Formula  Symmetry  System  Functional  Remark  me* [m₀]  observed
SnZrCa2O6  P4/mmm  on the lattice of Sr2ZrSnO6  DFT-PBEsol  -  0.32  -
Hf3Si3N8  P-6  -  DFT-PBEsol  -  0.43  -
SnGeN2  Ima2  +0.5% biaxial strain in the (001) plane  DFT-PBE  doubtful: the differences between the cells may be largely numerical noise or rounding  0.28  -
rhombohedral BaTiO3  R3m  -1% biaxial strain in the (0001) plane  GLLB-SC  -  1.03  unstrained BaTiO3 (phase not stated): electron mass = 10 m_e (smallest effective mass, slightly oxygen-deficient)
Ga2ScYN4  I-4  -  DFT-PBEsol  -  0.54  -
InAl5N6  Cm  +2.4% biaxial strain in the (100) plane, other dimensions held  DFT-PBEsol  -  0.25  -
Al2BiScO6  R3  -1.6% uniaxial strain along [1-100]  DFT-PBE  -  0.64  -
SnZrS2Se2  P-3m1  -  rev-vdW-DF2  doubtful: the gap is so narrow that the bands may be inverted  0.44  -
Ga5InP4As2  Cm  -  revPBE+D3(BJ)  -  0.09  -
CdI2-type hafnium(IV) selenide  -  +1.2% shear strain between [11-20] and [0001]  DFT-PBE  doubtful: the gap is so narrow that the bands may be inverted  0.39  -
Pb2HfTiO6  P4/mmm  -  DFT-PBE  doubtful  0.76  -
In8Te4Se3S  -  sheet, +3% biaxial strain in its plane  GLLB-SC  -  0.21  -
pyrochlore La2Ti2O7  Fd-3m  -  DFT-PBE  -  0.91  -
Al2GaAsSb2  Pm  -  DFT-PBE  -  0.05  -
HfC  P63mc  -  DFT-PBEsol  -  0.41  -
Sn2ZrSr3O9  Pmm2  -  DFT-r2SCAN  doubtful  0.30  -
In2CuLiSe4  I-4  -  MS2  -  0.12  -
Ga5InN6  P3m1  +0.5% biaxial strain in the (0001) plane  DFT-r2SCAN  -  0.16  -
CdPb3SSe3  R3m  -2% biaxial strain in the (0001) plane  DFT-PBEsol  doubtful: the gap is so narrow that the bands may be inverted  0.19  -
YIn3Sc4N8  Pm  -0.8% biaxial strain in the (001) plane  DFT-r2SCAN  doubtful  0.46  -
Al2GaBAs4  Cm  -  DFT (LDA)  -  0.23  -
InTlZnO4  R3m  -  DFT-r2SCAN  -  0.12  -
LaCuS2  P21/c  at 8 GPa  DFT-PBEsol  -  0.43  -
W2SSeTe2  P3m1  -  DFT (LDA)  -  0.51  -